CoBaO₂ (P3₁21)
functional: r2SCAN+U
electron effective mass in the ab plane: 0.64 m₀
electron effective mass along c: 0.61 m₀

Ni₄Tl₄LiO₁₂ (P1)
functional: r2SCAN+U
average volume of lithium atoms by Bader partitioning: 2.3 Å^3
average volume of thallium atoms by Bader partitioning: 14.8 Å^3
average volume of nickel atoms by Bader partitioning: 8.0 Å^3
average volume of oxygen atoms by Bader partitioning: 11.1 Å^3